## Nb2V3Al (P63/mmc)
PET-MAD-S 1.6 (machine-learned potential) results
bulk modulus: 148 GPa

## HfPdGa2 (Pnma), (100) surface, 13.0 Å film
hybrid DFT (HSE06) results
remark: doubtful: it includes the strain energy of another functional's geometry
surface energy: 1.9 J/m²

## W₃MoS₆Se₂ (P6̄m2), neutral S-site vacancy (site 2 of 3), 36-site supercell, all Δμ = 0 relative to the elemental phases
hybrid DFT (HSE06) results
remark: doubtful: it includes the strain energy of another functional's geometry
formation energy: 3.3 eV

## Fe5Co2Pt2Ni (P4mm), (110) surface, 3.8 Å film
r²SCAN+rVV10 results
work function: 4.9 eV

## 2H-copper aluminum dioxide (P6₃/mmc), Au on the Al site, 1 in every 8 substituted
DFT (PBEsol) results
remark: doubtful
net spin moment of the cell: 0.400 μB
largest spin moment on one atom: 0.159 μB

## WCr₃, (110)-oriented film, roughly 8 Å in thickness, outermost Cr sites occupied by Fe
DFT-LDA results
magnetic moment: 0.6 μB per atom

## CoIn₂ (Fddd), (100) face, 3.9 Å thick layer
DFT (r2SCAN) results
surface energy: 0.8 J/m²

## Ca₃InNSb₂ (Immm), Te on the Sb site, 1 in every 10 substituted
DFT-LDA results
remark: doubtful: it includes the strain energy of another functional's geometry
substitution energy: -1.1 eV

## Cd₄HgZnSe₆ (P3m1), neutral Se interstitial, 48-site supercell, all Δμ = 0 relative to the elemental phases
DFT (PBEsol) results
formation energy: 1.3 eV

## Sr₂Pt₃Sn (R3̄m), neutral Pt interstitial, 24-site supercell
DFT (r2SCAN) results
density of states within about 0.4 eV of the Fermi level: 0.402 states/eV per atom

## Ag₂CO₃ (disilver carbonate) (P2₁/m), Ni on the Ag site, 1 in every 12 substituted
DFT (PBEsol) results
net spin moment of the cell: 1 μB
largest spin moment on one atom: 0.729 μB

## Ru₂PtCuAl₂ (P4/mmm), (110) face, 8.5 Å thick layer
DFT (PBEsol) results
work function: 4.8 eV

## CuCr₂Se₄ (I4₁/amd), Bi on the Cu site, 1 in every 4 substituted
PET-OMat-S (machine-learned potential) results
substitution energy: 0.9 eV

## AgInBi (F-43m), (110) surface, 9.6 Å film
hybrid DFT (HSE06) results
remark: doubtful: it includes the strain energy of another functional's geometry
surface energy: 0.4 J/m²

## Ti₃IrO (I4/mcm), Sb on the Ir site, 1 in every 8 substituted
BLYP results
remark: doubtful: it includes the strain energy of another functional's geometry
substitution energy: 2.0 eV

## CaFeO₂Cl (C2/m), (100) face, 9.4 Å thick layer
DFT (r2SCAN) results
remark: not the ground state
mean distance to the nearest neighbour: 2.119 Å
distance between the film's outermost nuclei: 8.876 Å
shortest distance between two atoms: 1.731 Å